Computed values

polar o-phase (Pca21) Hf$_{0.5}$Zr$_{0.5}$O$_2$ (100) film with 6 layers of metal ions and vacuum on both sides, polar axis c, Hf and Zr in alternate planes, 1×2 cell, bare, doped with 2 Gd for Hf and 1 O vacancy per 51 Å² cell, dopants in the middle layers
functional: PBEsol on r²SCAN+rVV10 geometries
remark: not checked against measurements; the doped film is only metastable
solution energy (taking up bixbyite Gd2O3 and giving off monoclinic HfO2): 0.541 eV per Gd

unsupported 6-cation-layer ZrO$_2$ ($\bar{1}$11) slab cleaved from the monoclinic P21/c phase, clean film with 2 Gd on the Zr sublattice and 1 O vacancy per cell (A = 44 Å²), Gd in the second-outermost cation layer
functional: PBEsol on r²SCAN+rVV10 geometries
remark: not checked against measurements
solution energy (taking up bixbyite Gd2O3 and giving off monoclinic ZrO2): 0.306 eV per Gd
change on doping in the vacuum-level step (face near the dopants minus far face): -0.09 eV

polar o-phase (Pca21) HfO$_2$ (100) film with 6 layers of metal ions and vacuum on both sides, polar c axis, 1×2 surface cell (51 Å²), unpassivated, 2 Gd_Hf + 1 V_O per cell, Gd in the subsurface (second) cation layer
functional: one-shot HSE06 on r²SCAN+rVV10 orbitals and geometries
remark: not checked against measurements
solution energy (taking up bixbyite Gd2O3 and giving off monoclinic HfO2): 0.551 eV per Gd